{"compound": "Sr2OTe", "space_group": "Cmcm", "method": "r2SCAN+rVV10", "second-order elastic constant C11 [GPa]": 94.7, "second-order elastic constant C12 [GPa]": 42.8, "second-order elastic constant C13 [GPa]": 20.4, "second-order elastic constant C22 [GPa]": 76.2, "second-order elastic constant C23 [GPa]": 21.2, "second-order elastic constant C33 [GPa]": 75.2}
{"compound": "FeNiP4", "space_group": "P2/m", "method": "r²SCAN", "second-order elastic constant C44 [GPa]": 99.6, "second-order elastic constant C55 [GPa]": 170, "second-order elastic constant C66 [GPa]": 175, "second-order elastic constant C15 [GPa]": 1.2, "second-order elastic constant C25 [GPa]": 9.0, "second-order elastic constant C35 [GPa]": -3.1}
{"compound": "SrNb(PO4)2", "space_group": "C2/m", "method": "r²SCAN", "second-order elastic constant C46 [GPa]": -18.2}
{"compound": "sodium iridate (Na2IrO3)", "space_group": "C2/m", "method": "r²SCAN", "second-order elastic constant C46 [GPa]": 14.6}